DFT results

According to optB88-vdW, ordered Ta0.6Nb0.4C in Immm (biaxially strained by +2.25% in the (010) plane) has a density of states within about 0.2 eV of the Fermi level of 0.365 states/eV per atom. According to LDA (VWN), K2MgCoH6 in P-3m1 (pressure: 10 GPa) has a density of states within about 0.2 eV of the Fermi level of 0.281 states/eV per atom. According to optB88-vdW, IrPtNiSi3 in Pmm2 has a density of states within about 0.2 eV of the Fermi level of 0.414 states/eV per atom. At the DFT (PBEsol) level, FePt2Mn6 in C2/m (remark: not the ground state; doubtful) shows a density of states within about 0.2 eV of the Fermi level of 1.070 states/eV per atom, a spin polarisation near the Fermi level of 1.85 % and a largest spin moment on one atom of 1.816 μB. At the DFT-LDA level, Ni2Ag2In5Bi in P3m1 (pressure: 1.5 GPa) shows a density of states within about 0.2 eV of the Fermi level of 0.456 states/eV per atom. According to DFT (PBEsol), Ta2Re4Mo in C2/m has a density of states within about 0.2 eV of the Fermi level of 0.719 states/eV per atom, a shear modulus (Hill average) of 147.0 GPa, a Young's modulus (Hill average) of 382.2 GPa, a Poisson's ratio (Hill average) of 0.300, a longitudinal speed of sound in a polycrystal of 5.280 km/s and a transverse speed of sound in a polycrystal of 2.823 km/s. At the r2SCAN meta-GGA level, Pb4PtS2Se3 in R3m shows a density of states within about 0.2 eV of the Fermi level of 0.359 states/eV per atom. According to rev-vdW-DF2, Sn2Te3 in R-3m (+3.6% biaxial (0001) strain at constant perpendicular cell length) has a density of states within about 0.2 eV of the Fermi level of 0.633 states/eV per atom and a mean in-plane stress, positive in tension of 2.535 GPa. According to DFT (PBEsol), Ni6IrCo in P4/mmm has a density of states within about 0.2 eV of the Fermi level of 1.701 states/eV per atom, a spin polarisation near the Fermi level of -50.62 % and a largest spin moment on one atom of 1.743 μB. According to r2SCAN+SOC, theta-TaN in P-6m2 (+6.75% [1-100]/[11-20] shear strain) has a density of states within about 0.2 eV of the Fermi level of 0.018 states/eV per atom. At the optPBE-vdW level, GdPd2Si2 in I4/mmm (uniaxial [001] strain of -4.5%, laterally clamped) shows a density of states within about 0.2 eV of the Fermi level of 0.490 states/eV per atom, a spin polarisation near the Fermi level of -15.09 %, a largest spin moment on one atom of 6.776 μB, an energy relative to the unstrained cell of 24.27 meV/atom and a uniaxial stress, positive in tension of -10.13 GPa. According to DFT (PBEsol), Y4Zn3In in R-3m has a density of states within about 0.2 eV of the Fermi level of 0.951 states/eV per atom. According to DFT (PBEsol), MgSnSe2 in P4/mmm (on the lattice of MgPbSe2) has a density of states within about 0.2 eV of the Fermi level of 0.092 states/eV per atom. According to HSE06 hybrid DFT, ZrNi2Si2 in I4/mmm has a density of states within about 0.2 eV of the Fermi level of 0.371 states/eV per atom. According to DFT (PBEsol), CsCl-type TaRu has a density of states within about 0.2 eV of the Fermi level of 1.525 states/eV per atom and a mean Fermi velocity of 3.357 10⁵ m/s. According to MS0, PtCu2Al4 in C2/m (in the CoCu2Al4 lattice) has a density of states within about 0.2 eV of the Fermi level of 0.364 states/eV per atom.